Simulation summary

Calculations on the (100) face of calcium scandium antimonide (CaScSb) (I4/mmm, no. 139) (8.9 Å thin film) with r²SCAN yield a N(E) within ~0.2 eV of EF of 1.212 states/eV per atom.
Calculations on a (001)-oriented intermetallic SrLaAu3 surface (Cmcm, no. 63) (9.1 Å thin film) with r²SCAN+SOC yield a N(E) within ~0.2 eV of EF of 0.638 states/eV per atom.
Calculations on the (110) surface of YIrGe (Pnma) (5.4 Å film) with optB88-vdW yield a N(E) within ~0.2 eV of EF of 0.541 states/eV per atom.
Calculations on a (101)-oriented intermetallic TiRh5Ga4 surface (P4/mmm, no. 123) (11.5 Å thin film) with r²SCAN yield a N(E) within ~0.2 eV of EF of 0.501 states/eV per atom.
With WC, we obtain for the (110) surface of TiPdNiSn (F-43m) (4.4 Å film) a N(E) within ~0.2 eV of EF of 0.965 states/eV per atom.
With r²SCAN, we obtain for a (010)-oriented intermetallic TiCoNi2Al2 surface (Cmmm, no. 65) (6.2 Å thin film) a N(E) within ~0.2 eV of EF of 0.588 states/eV per atom.
Calculations on the (100) surface of Ti2WB2 (P4/mbm) (12.0 Å film) with r²SCAN yield a N(E) within ~0.2 eV of EF of 0.519 states/eV per atom.
Calculations on Cl5 Fr2 O1 W1 (I4mm, no. 107) with HSE06 yield a N(E) within ~0.2 eV of EF of 0.486 states/eV per atom.
With HSE06, we obtain for the (100) surface of Co4PtNi8 (C2/m) (7.8 Å film) a N(E) within ~0.2 eV of EF of 0.201 states/eV per atom, a spin polarization ratio near the Fermi energy of 10.94 % and a largest local magnetic moment (spin contribution) of 2.282 μ_B.
With r²SCAN, we obtain for the (100) face of hafnium nickel germanide (HfNiGe2) (Pmn21, no. 31) (5.8 Å thin film) a N(E) within ~0.2 eV of EF of 0.468 states/eV per atom.
With HSE06, we obtain for a (100)-oriented intermetallic BaAu2Ga2 surface (I4/mmm, no. 139) (4.5 Å thin film) a N(E) within ~0.2 eV of EF of 0.569 states/eV per atom.
Calculations on intermetallic PtAg3 (R-3m, no. 166) with WC yield a N(E) within ~0.2 eV of EF of 0.338 states/eV per atom and an average Fermi velocity of 9.661 10⁵ m/s.